Q: What does HISS give for N_O with added H near the a-SiO2/a-InGaZnO4 interface (d_int = 6.3 Å (in a-InGaZnO4, from interface #2)) (remark: one site in one model; a metastable level in HSE06; includes a wider rearrangement of the stack; the same calculation in HSE06 missed its lab check)?
A: The (+1/0) charge transition level above the a-InGaZnO4 VBM is 1.95 eV.